First-principles data

| formula | case | functional | remark | electric quadrupole coupling constant C_Q of the O-17 nucleus [MHz] |
|---|---|---|---|---|
| a-InGaZnO4 | O atom (bonded to 1 In and 2 Ga; 3.27 Å from the defect) at an O vacancy holding one H (charge +1; as H on metal; the missing O was bonded to 3 In and 1 Zn; nearest metals Zn at 1.9 Å, In at 2.0 Å, In at 2.4 Å, In at 2.4 Å and Ga at 3.5 Å) | LAK on r2SCAN geometries | such values missed their lab check; a learned potential made the glass | 4.00 |